Task: estimate the DFT (PBEsol) result for As at the S position (site 1 of 3) in La3MnGaS7 (P63) (substitution level 1/14) (remark: not the ground state).
Answer: substitution energy 2.58 eV

Task: estimate the optB86b-vdW result for Sb at the S position (site 2 of 2) in Hf2TaS4Se2 (P-3m1) (substitution level 1/16) (remark: doubtful: it includes the strain energy of another functional's geometry).
Answer: substitution energy 3.13 eV

Task: estimate the DFT (PBEsol) result for Cd at the Ag position (13-fold site) in Ag2Cu3 (P4/nmm) (substitution level 1/16).
Answer: substitution energy -0.25 eV

Task: estimate the r2SCAN+rVV10 result for Ta substituting for Mo in ZrMo2O8 (C2/m) (1 in 8) (remark: doubtful: the cells may differ in a second way, such as a distortion that only some of them made, so their differences needn't come from the stated change).
Answer: substitution energy -0.30 eV

Q: What does vdW-DF3-opt1 give for Au substituting for Pd in Sc2Pd2Ge (C2/c) (1 in 12) (remark: doubtful: it includes the strain energy of another functional's geometry)?
A: The substitution energy is 0.35 eV.

Task: estimate the DFT (PBEsol) result for Na substituting for Cu (site 2 of 2) in Cu3AsSe4 (I-42m) (1 in 15).
Answer: substitution energy -0.69 eV

Task: estimate the DFT-LDA result for Pb substituting for Sn in Ti6PtSn2 (P-62m) (1 in 6) (remark: doubtful: it includes the strain energy of another functional's geometry).
Answer: substitution energy 0.80 eV

Q: What does PET-OMAD-S (machine-learned potential) give for Cu at the Zn position (site 3 of 3) in Ba2PdZn4Ge3 (C222) (substitution level 1/12)?
A: The substitution energy is 0.35 eV.

Task: estimate the r2SCAN meta-GGA result for Cr substituting for Ir in Sc2Ir2O7 (Fd-3m) (1 in 8) (remark: doubtful: the cells may be in different spin or electronic states, so their differences needn't come from the stated change).
Answer: substitution energy -4.34 eV

Task: estimate the HSE06 hybrid DFT result for Bi at the Se position (next to 6 Pb) in Pb4SnS3Se2 (Cm) (substitution level 1/6).
Answer: substitution energy 2.44 eV

Q: What does DFT (PBEsol) give for Ru at the vanadium position in pyrochlore Y2V2O7 (substitution level 1/8) (remark: doubtful: the cell isn't fully relaxed)?
A: The substitution energy is 4.18 eV.

Q: What does r2SCAN meta-GGA give for Ta at the Nb position (3-fold site) in hexagonal perovskite Ba5Nb4O15 (substitution level 1/4)?
A: The substitution energy is -0.40 eV.

Task: estimate the HSE06 hybrid DFT result for P at the Te position (site 2 of 4) in WMo2Se2Te4 (P3m1) (substitution level 1/28) (remark: doubtful: it includes the strain energy of another functional's geometry).
Answer: substitution energy 0.59 eV

Q: What does SevenNet-0+D3(BJ) (machine-learned potential) give for Ru at the Mg position in geikielite (MgTiO3) (R-3) (substitution level 1/8)?
A: The substitution energy is 5.91 eV.

Task: estimate the r2SCAN+SOC result for I at the Se position (3-fold site) in Chevrel-phase Mo3Se4 (substitution level 1/16).
Answer: substitution energy 0.04 eV

Q: What does r2SCAN+SOC give for In at the Sn position (site 1 of 2) in LaRh4Sn6 (I-42m) (substitution level 1/18) (remark: doubtful: it includes the strain energy of another functional's geometry)?
A: The substitution energy is -0.34 eV.